First-principles data

Compound; Case; Method; Calculated bandgap energy [eV]; experiment
zinc-blende ZnTe; (110) face, 10.7 Å thick film; HSE06; 2.55; bulk ZnTe (F-43m): band gap = 2.26 eV (298 K)